Computed values

| Compound | Space group | Theory | Result |
|---|---|---|---|
| Ac2ZnSnO6 | P21/c | r2SCAN | average atomic basin volume of zinc from Bader analysis 8.6 Å^3; average atomic basin volume of actinium from Bader analysis 20.6 Å^3; average atomic basin volume of tin from Bader analysis 9.5 Å^3; average atomic basin volume of oxygen from Bader analysis 12.9 Å^3 |
| K8Na3Tl13 | R-3m | r2SCAN | average atomic basin volume of potassium from Bader analysis 27.9 Å^3; average atomic basin volume of sodium from Bader analysis 11.2 Å^3; average atomic basin volume of thallium from Bader analysis 44.6 Å^3 |
| ErPt2 | Fd-3m | r2SCAN | average atomic basin volume of erbium from Bader analysis 15.1 Å^3; average atomic basin volume of platinum from Bader analysis 19.9 Å^3 |
| SrAgSn2 | Cmcm | r2SCAN | average atomic basin volume of strontium from Bader analysis 20.2 Å^3; average atomic basin volume of silver from Bader analysis 24.3 Å^3; average atomic basin volume of tin from Bader analysis 31.5 Å^3 |
| CsCd2InCl6 | Cmcm | r²SCAN+rVV10 | average atomic basin volume of cesium from Bader analysis 33.0 Å^3; average atomic basin volume of cadmium from Bader analysis 16.9 Å^3; average atomic basin volume of indium from Bader analysis 28.0 Å^3; average atomic basin volume of chlorine from Bader analysis 29.2 Å^3 |
| Heusler LiNi2Sn | - | r2SCAN | average atomic basin volume of lithium from Bader analysis 3.0 Å^3; average atomic basin volume of nickel from Bader analysis 15.2 Å^3; average atomic basin volume of tin from Bader analysis 19.0 Å^3 |
| Zr2Te3 | R-3 | r²SCAN+rVV10 | average atomic basin volume of zirconium from Bader analysis 15.8 Å^3; average atomic basin volume of tellurium from Bader analysis 36.7 Å^3 |
| NiTcO2 | C2/m | r²SCAN+U | average atomic basin volume of nickel from Bader analysis 11.0 Å^3; average atomic basin volume of technetium from Bader analysis 12.9 Å^3; average atomic basin volume of oxygen from Bader analysis 10.3 Å^3 |
| Ca4Co3C5 | P-1 | r2SCAN | average atomic basin volume of calcium from Bader analysis 13.8 Å^3; average atomic basin volume of cobalt from Bader analysis 19.3 Å^3; average atomic basin volume of carbon from Bader analysis 15.2 Å^3 |
| SrPtZn | Pnma | r2SCAN | average atomic basin volume of strontium from Bader analysis 18.2 Å^3; average atomic basin volume of platinum from Bader analysis 30.1 Å^3; average atomic basin volume of zinc from Bader analysis 17.0 Å^3 |
| Pr2ZnMnO6 | C2/m | r²SCAN+U | average atomic basin volume of praseodymium from Bader analysis 16.4 Å^3; average atomic basin volume of zinc from Bader analysis 7.9 Å^3; average atomic basin volume of manganese from Bader analysis 6.5 Å^3; average atomic basin volume of oxygen from Bader analysis 11.6 Å^3 |
| Li3MnPtO6 | C2 | r2SCAN | average atomic basin volume of lithium from Bader analysis 3.0 Å^3; average atomic basin volume of manganese from Bader analysis 6.6 Å^3; average atomic basin volume of platinum from Bader analysis 11.9 Å^3; average atomic basin volume of oxygen from Bader analysis 13.1 Å^3 |
| ordered BaGa3.5Al0.5 | P-4m2 | r2SCAN | average atomic basin volume of barium from Bader analysis 26.0 Å^3; average atomic basin volume of gallium from Bader analysis 22.2 Å^3; average atomic basin volume of aluminum from Bader analysis 16.1 Å^3 |
| Na3LiZr2O6 | C2/m | r2SCAN | average atomic basin volume of sodium from Bader analysis 8.0 Å^3; average atomic basin volume of lithium from Bader analysis 3.4 Å^3; average atomic basin volume of zirconium from Bader analysis 10.1 Å^3; average atomic basin volume of oxygen from Bader analysis 15.9 Å^3 |
| Sc4OsGa3 | P4/mmm | r2SCAN | average atomic basin volume of scandium from Bader analysis 11.4 Å^3; average atomic basin volume of osmium from Bader analysis 25.6 Å^3; average atomic basin volume of gallium from Bader analysis 24.6 Å^3 |
| CsCd4As3 | P4/mmm | r²SCAN+rVV10 | average atomic basin volume of cesium from Bader analysis 38.1 Å^3; average atomic basin volume of cadmium from Bader analysis 21.5 Å^3; average atomic basin volume of arsenic from Bader analysis 31.4 Å^3 |
| Sc3Rh2Ga9 | Immm | r2SCAN | average atomic basin volume of scandium from Bader analysis 11.8 Å^3; average atomic basin volume of rhodium from Bader analysis 19.2 Å^3; average atomic basin volume of gallium from Bader analysis 17.2 Å^3 |
| MnPt6Zn5 | Cmmm | r2SCAN | average atomic basin volume of manganese from Bader analysis 9.8 Å^3; average atomic basin volume of platinum from Bader analysis 18.4 Å^3; average atomic basin volume of zinc from Bader analysis 10.2 Å^3 |
| C17H17N3O2 | P-1 | r²SCAN+rVV10 | average atomic basin volume of carbon from Bader analysis 10.2 Å^3; average atomic basin volume of hydrogen from Bader analysis 6.3 Å^3; average atomic basin volume of oxygen from Bader analysis 16.2 Å^3; average atomic basin volume of nitrogen from Bader analysis 11.3 Å^3 |
| Sr2Pd4AuSb3 | P-4m2 | r2SCAN | average atomic basin volume of strontium from Bader analysis 19.3 Å^3; average atomic basin volume of palladium from Bader analysis 22.0 Å^3; average atomic basin volume of gold from Bader analysis 24.1 Å^3; average atomic basin volume of antimony from Bader analysis 25.8 Å^3 |
| Sr3Pd4Al2 | C2/m | r2SCAN | average atomic basin volume of strontium from Bader analysis 20.6 Å^3; average atomic basin volume of palladium from Bader analysis 30.1 Å^3; average atomic basin volume of aluminum from Bader analysis 15.0 Å^3 |
| LaAsOSe2 | P4/nmm | r²SCAN+rVV10 | average atomic basin volume of lanthanum from Bader analysis 19.0 Å^3; average atomic basin volume of arsenic from Bader analysis 19.7 Å^3; average atomic basin volume of oxygen from Bader analysis 12.6 Å^3; average atomic basin volume of selenium from Bader analysis 29.6 Å^3 |
| hydrogen bromide phase III | - | r²SCAN+rVV10 | average atomic basin volume of hydrogen from Bader analysis 5.3 Å^3; average atomic basin volume of bromine from Bader analysis 37.7 Å^3 |
| W2MnRh9 | P4/mmm | r2SCAN | average atomic basin volume of tungsten from Bader analysis 12.9 Å^3; average atomic basin volume of manganese from Bader analysis 10.4 Å^3; average atomic basin volume of rhodium from Bader analysis 14.7 Å^3 |
| FeRu4Ir3 | Pmn21 | r2SCAN | average atomic basin volume of iron from Bader analysis 9.5 Å^3; average atomic basin volume of ruthenium from Bader analysis 13.3 Å^3; average atomic basin volume of iridium from Bader analysis 15.5 Å^3 |
| TlPbBr2Cl | Cmcm | r²SCAN+rVV10 | average atomic basin volume of thallium from Bader analysis 30.8 Å^3; average atomic basin volume of lead from Bader analysis 24.7 Å^3; average atomic basin volume of bromine from Bader analysis 37.2 Å^3; average atomic basin volume of chlorine from Bader analysis 33.1 Å^3 |
| Cs2NaTlCl4 | P2/m | r²SCAN+rVV10 | average atomic basin volume of cesium from Bader analysis 38.5 Å^3; average atomic basin volume of sodium from Bader analysis 10.6 Å^3; average atomic basin volume of thallium from Bader analysis 32.1 Å^3; average atomic basin volume of chlorine from Bader analysis 36.9 Å^3 |
| Mo2Cr21C6 | Fm-3m | r2SCAN | average atomic basin volume of molybdenum from Bader analysis 15.5 Å^3; average atomic basin volume of chromium from Bader analysis 10.3 Å^3; average atomic basin volume of carbon from Bader analysis 9.9 Å^3 |
| LaAgGa | Pmma | r2SCAN | average atomic basin volume of lanthanum from Bader analysis 24.2 Å^3; average atomic basin volume of silver from Bader analysis 26.7 Å^3; average atomic basin volume of gallium from Bader analysis 23.4 Å^3 |
| Hf4GaC2Sb | P-6m2 | r2SCAN | average atomic basin volume of hafnium from Bader analysis 13.6 Å^3; average atomic basin volume of gallium from Bader analysis 24.2 Å^3; average atomic basin volume of carbon from Bader analysis 14.3 Å^3; average atomic basin volume of antimony from Bader analysis 26.9 Å^3 |
| Nb2Rh3Ir3 | Pmmm | r2SCAN | average atomic basin volume of niobium from Bader analysis 11.4 Å^3; average atomic basin volume of rhodium from Bader analysis 14.7 Å^3; average atomic basin volume of iridium from Bader analysis 16.8 Å^3 |
| Y8P3NTe4 | R-3m | r2SCAN | average atomic basin volume of yttrium from Bader analysis 15.9 Å^3; average atomic basin volume of phosphorus from Bader analysis 31.0 Å^3; average atomic basin volume of nitrogen from Bader analysis 20.7 Å^3; average atomic basin volume of tellurium from Bader analysis 38.8 Å^3 |